At the DD-PBE0 on HSE06 geometries level, Ga on Si's site next to interstitial Ni in diamond cubic Si in Fd-3m (charge 0, spin 1/2, about Cs symmetry, nucleus: Ga with 4 Si at 2.36 to 2.55 Å and 1 Ni at 2.37 Å, part of the defect, 2.37 Å from the atom with the most spin) shows a spin-up minus spin-down electron count in the atom's Voronoi cell of 0.100 electrons. According to PBEsol on HSE06 geometries, Se on C's site in 4H-SiC in P63mc (4H polytype, charge +1, spin 1/2, on the hexagonal site of C, about Cs symmetry, nucleus: Si with 3 C at 1.84 Å and 1 Se at 2.35 Å, with the most spin) has a spin-up minus spin-down electron count in the atom's Voronoi cell of 0.197 electrons. At the PBEsol on HSE06 geometries level, Si on In's site next to a vacancy of P in zinc-blende InP in F-43m (charge +1, spin 1/2, about Cs symmetry, nucleus: P with 4 In at 2.55 to 2.57 Å, 6.28 Å from the atom with the most spin, mean of 2 alike) shows a spin-up minus spin-down electron count in the atom's Voronoi cell of 0.020 electrons. At the PBEsol on HSE06 geometries level, the nitrogen–hydrogen complex (N_P–H_i) in zinc-blende GaP in F-43m, #216 (charge 0, spin 1/2, about C3v symmetry, nucleus: P with 4 Ga at 2.33 to 2.36 Å, 2.33 Å from the atom with the most spin, mean of 3 alike) shows a spin-up minus spin-down electron count in the atom's Voronoi cell of 0.049 electrons. At the DD-PBE0 on HSE06 geometries level, the silicon–tungsten complex (Si_Hf–W_Hf) in HfZrO4 in Pc, #7 (polar orthorhombic phase, Hf and Zr in alternate (001) planes, charge -1, spin 3/2, about C1 symmetry, nucleus: W with 6 O at 2.06 to 2.18 Å, part of the defect and with the most spin) shows a spin-up minus spin-down electron count in the atom's Voronoi cell of 2.173 electrons. At the PBEsol on HSE06 geometries level, a manganese-for-lanthanum substitution in hexagonal La2O3 (charge 0, spin 2, about C1 symmetry, nucleus: Mn with 4 O at 1.89 to 1.93 Å, part of the defect and with the most spin) shows a spin-up minus spin-down electron count in the atom's Voronoi cell of 3.609 electrons. According to PBEsol on HSE06 geometries, Zr on Y's site next to Zr on Y's site in cubic Y2O3 in Ia-3 (charge -1, spin 1/2, on the Y site with 6 O at a mean 2.28 Å and the Y site with 6 O at a mean 2.28 Å, about C1 symmetry, nucleus: Y with 6 O at 2.25 to 2.36 Å, 3.76 Å from the atom with the most spin) has a spin-up minus spin-down electron count in the atom's Voronoi cell of 0.067 electrons. At the DD-PBE0 on HSE06 geometries level, the carbon–nitrogen complex (C_Ge–N_Ge) in diamond-cubic Ge in Fd-3m, #227 (at the measured lattice, charge -2, spin 1/2, about C1 symmetry, nucleus: Ge with 4 Ge at 2.45 to 2.48 Å, 4.32 Å from the atom with the most spin) (remark: probably depends on the cell's size) shows a spin-up minus spin-down electron count in the atom's Voronoi cell of 0.033 electrons. According to PBEsol on HSE06 geometries, the oxygen–oxygen complex (O_i–O_i) in ferroelectric orthorhombic HfO2 (charge -1, spin 1/2, about C1 symmetry, nucleus: Hf with 7 O at 2.05 to 2.24 Å, 2.05 Å from the atom with the most spin) (remark: this charge is never the stable one; the electron may be partly the host's own) has a spin-up minus spin-down electron count in the atom's Voronoi cell of -0.006 electrons. At the hybrid DFT (HSE06) level, a rhenium-for-silicon substitution in β-Si3N4 (charge 0, spin 1/2, about Cs symmetry, nucleus: Si with 4 N at 1.71 to 1.75 Å, 2.98 Å from the atom with the most spin, mean of 2 alike) shows a spin-up minus spin-down electron count in the atom's Voronoi cell of 0.003 electrons, an integrated p spin density inside the atomic PAW sphere of 0.001 electrons and an integrated d spin density inside the atomic PAW sphere of 0.002 electrons. At the PBEsol on HSE06 geometries level, the boron–phosphorus complex (B_Si–P_Si) in hafnon (HfSiO4) (charge +1, spin 1/2, about Cs symmetry, nucleus: Si with 4 O at 1.62 to 1.63 Å, 3.22 Å from the atom with the most spin) shows a spin-up minus spin-down electron count in the atom's Voronoi cell of -0.001 electrons. At the DD-PBE0 on HSE06 geometries level, the fluorine–yttrium complex (F_O–Y_Zr) in m-ZrO2 (charge -1, spin 1/2, on the O site with 3 Zr at a mean 2.09 Å, about C1 symmetry, nucleus: Zr with 7 O at 2.08 to 2.26 Å, 3.24 Å from the atom with the most spin) shows a spin-up minus spin-down electron count in the atom's Voronoi cell of 0.166 electrons. According to hybrid DFT (HSE06), Os on Al's site in wurtzite AlN in P63mc (charge 0, spin 1/2, about Cs symmetry, nucleus: Os with 4 N at 2.00 to 2.14 Å, part of the defect and with the most spin) has a spin-up minus spin-down electron count in the atom's Voronoi cell of 0.649 electrons, a spin-up minus spin-down s occupation in the atom's PAW sphere of 0.038 electrons, an integrated p spin density inside the atomic PAW sphere of 0.017 electrons and an integrated d spin density inside the atomic PAW sphere of 0.546 electrons. According to PBEsol on HSE06 geometries, Ca on Sn's site in rutile SnO2 in P42/mnm (charge 0, spin 1, about C2v symmetry, nucleus: Sn with 6 O at 1.96 to 2.14 Å, 2.14 Å from the atom with the most spin, mean of 2 alike) has a spin-up minus spin-down electron count in the atom's Voronoi cell of -0.007 electrons. According to DD-PBE0 on HSE06 geometries, a platinum-for-titanium substitution in rutile TiO2 (charge +2, spin 1, about C1 symmetry, nucleus: Ti with 6 O at 1.81 to 2.14 Å, 2.14 Å from the atom with the most spin, mean of 2 alike) has a spin-up minus spin-down electron count in the atom's Voronoi cell of -0.013 electrons. According to PBEsol on HSE06 geometries, a bismuth-for-silicon substitution in low quartz (SiO2) (charge 0, spin 1/2, about C1 symmetry, nucleus: Bi with 4 O at 2.02 to 2.11 Å, part of the defect, 2.11 Å from the atom with the most spin) has a spin-up minus spin-down electron count in the atom's Voronoi cell of 0.216 electrons. According to DD-PBE0 on HSE06 geometries, a chromium interstitial defect in zinc-blende SiGe (an ordered alloy, charge +1, spin 5/2, about Td symmetry, nucleus: Si with 4 Ge at 2.40 Å, 4.62 Å from the atom with the most spin, mean of 12 alike) has a spin-up minus spin-down electron count in the atom's Voronoi cell of 0.009 electrons. At the r2SCAN on HSE06 geometries level, a palladium-for-gallium substitution in zinc-blende GaAs in F-43m, #216 (charge 0, spin 3/2, about Td symmetry, nucleus: Ga with 4 As at 2.45 Å, 6.94 Å from the atom with the most spin, mean of 12 alike) (remark: the ground state is unsure) shows a spin-up minus spin-down electron count in the atom's Voronoi cell of -0.001 electrons. According to DD-PBE0 on HSE06 geometries, a substitutional palladium atom in C in Fd-3m, #227 (charge +1, spin 1/2, about C3v symmetry, nucleus: Pd with 12 C at 1.85 to 2.56 Å, part of the defect, 1.86 Å from the atom with the most spin) has a spin-up minus spin-down electron count in the atom's Voronoi cell of 0.200 electrons.